Computed values

lanthanum yttrium niobium oxide LaYNb₂O₈ in No. 5 by LDA → mean distance from Nb to its 4 nearest neighbours 1.863 Å
manganese niobium oxide Mn₂Nb₂O₇ in No. 12 by PBEsol (remark: not the ground state) → mean distance from Nb to its 4 nearest neighbours 1.874 Å